Calculated properties

Calculations on Nb6C3Te5 (P31m) with DFT (PBE) yield a net moment of 0.00 μB per atom. With r2SCAN+U, we obtain for Mn2ThO6 (P-31m) a net moment of 0.00 μB per atom. Calculations on ReO3 (P63/mmc) with DFT (PBE) yield a net moment of 0.00 μB per atom. With DFT (r2SCAN), we obtain for Dion–Jacobson layered perovskite CsBa2Nb3O10 a net moment of 0.00 μB per atom. Calculations on Ce2Co2Zn (Cmce) with DFT (r2SCAN) (remark: the magnetic order is undecided) yield a net moment of 0.15 μB per atom. Calculations on K2Cu2NiO4 (C2/m) with DFT (r2SCAN) yield a net moment of 0.00 μB per atom. With DFT (r2SCAN), we obtain for NaLi3N4 (Pmmm) a net moment of 0.00 μB per atom. With r2SCAN+rVV10, we obtain for CsRbBr2 (P4/mmm) a net moment of 0.00 μB per atom. Calculations on RbNbB2O6 (Pmn21) with r2SCAN+rVV10 yield a net moment of 0.00 μB per atom. With DFT (r2SCAN), we obtain for GdRh2Si (Pnma) (remark: the magnetic order is undecided) a net moment of 1.77 μB per atom. With r2SCAN+rVV10, we obtain for Li4Sr3V2N6 (C2/m) a net moment of 0.00 μB per atom. With r2SCANh, we obtain for Zn4Al6S13 (I-43m) a net moment of 0.00 μB per atom. Calculations on CsNbN2 (Fd-3m) with DFT (r2SCAN) yield a net moment of 0.00 μB per atom. Calculations on Hf7Ge3O20 (I41/a) with hybrid DFT (HSE06) yield a net moment of 0.00 μB per atom. Calculations on LiScCo4 (F-43m) with DFT (r2SCAN) yield a net moment of 0.96 μB per atom. With r2SCAN+rVV10, we obtain for ZnPtTe2 (P42/mmc) a net moment of 0.00 μB per atom. Calculations on NaAuTe (P63/mmc) with r2SCAN+rVV10 yield a net moment of 0.00 μB per atom. Calculations on Al3BO6 (Pmn21) with r2SCAN+U yield a net moment of 0.00 μB per atom. Calculations on BaYCuTe3 (Cmcm) with hybrid DFT (HSE06) yield a net moment of 0.00 μB per atom. With r2SCAN+rVV10, we obtain for LiFeCl3 (Amm2) a net moment of 0.40 μB per atom. With r2SCAN+rVV10, we obtain for SrTh2GeSe3 (Cc) a net moment of 0.00 μB per atom. Calculations on Lu2Mg3Co2 (Cmmm) with DFT (r2SCAN) yield a net moment of 0.00 μB per atom. Calculations on Sm5CuBi3 (P63/mcm) with DFT (PBEsol) (remark: 4f moments left out) yield a net moment of 0.00 μB per atom. With DFT (r2SCAN), we obtain for Be3Sc2S6 (P2/m) a net moment of 0.00 μB per atom. Calculations on NaB5C (P4/nmm) with DFT (PBE) yield a net moment of 0.00 μB per atom. Calculations on HfTi2O6 (C2/m) with r2SCANh yield a net moment of 0.00 μB per atom. Calculations on TiBO3 (C2/c) with r2SCAN+U (remark: the magnetic order is undecided) yield a net moment of 0.20 μB per atom. With r2SCAN+rVV10, we obtain for BaRuO4 (I41/a) a net moment of 0.00 μB per atom. Calculations on BiMg2O2(PO4) (Cmcm) with r2SCAN+rVV10 yield a net moment of 0.00 μB per atom. With DFT (r2SCAN), we obtain for AgCu3V4O12 (Im-3) a net moment of 0.00 μB per atom. Calculations on BaAg2Ge2 (I4/mmm) with DFT (PBEsol) yield a net moment of 0.00 μB per atom. With r2SCAN+rVV10, we obtain for LiCu3S2 (C2/m) a net moment of 0.00 μB per atom.